Calculated properties

compound  space group  system  theory  remark  E$_{surf}$ [J/m²]  measured
CrSi2-type TaGe$_{2}$  -  (0001) facet, 4.5 Å film  PBE  doubtful: it includes the strain energy of another functional's geometry  1.56  -
Y2In  P63/mmc  (11-20) surface, 5.3 Å film  vdW-DF-C09  -  1.23  -
CsCl-type SiCo  Pm$\bar{3}$m  (110) facet, 9.8 Å film  r²SCAN  doubtful: it includes the strain energy of another functional's geometry  1.16  -
Cd2 Hg1 S2 Se1  Cm  (010) facet, 4.1 Å film  r²SCAN  -  0.29  -
Mo1 Ni1  P4/nmm  (100) facet, 11.0 Å film  PET-OMat-S (machine-learned potential)  -  2.44  -
Co1 Fe1  Cmmm  (010) facet, 16.2 Å film  PBE  -  2.27  -
IrGe  Pnma  (010) surface, 5.3 Å film  WC  doubtful: it includes the strain energy of another functional's geometry  1.93  -
Ni2GeSi  Pmc21  (010) surface, 16.9 Å film  PBEsol  -  2.25  -
Cr1 Mn1 Te2  P$\bar{3}$m1  (11$\bar{2}$0) facet, 4.2 Å film  PBE  -  0.30  -
alpha-quartz SiO2  P3121  (0001) surface, 12.9 Å film  SCAN  doubtful: it includes the strain energy of another functional's geometry  2.45  SiO2 (quartz, P3121): mean surface energy = 0.78 J/m² (powder)
Al1 Cu1 Ni1  Imm2  (100) facet, 6.8 Å film  PBE  -  1.84  -
HfTi2N2O  I4mm  (110) surface, 4.3 Å film  revPBE  doubtful: it includes the strain energy of another functional's geometry  0.92  -
C1 N1 Nb2  R$\bar{3}$m  (11$\bar{2}$0) facet, 7.9 Å film  PBE  -  2.62  -
Ge1 N4 Si2  P2$_{1}$/m  (010) facet, 5.9 Å film  PET-OMAD-S (machine-learned potential)  -  2.47  -
In6PSb5  P-3m1  (10-10) surface, 3.7 Å film  PBEsol  doubtful: it includes the strain energy of another functional's geometry  0.49  -
Nb  Im-3m  (110) surface, 14.0 Å film  MACE-MPA-0 (machine-learned potential)  -  2.05  Nb (Im-3m): mean surface energy = 2.1 J/m² (high temperature, near melting point)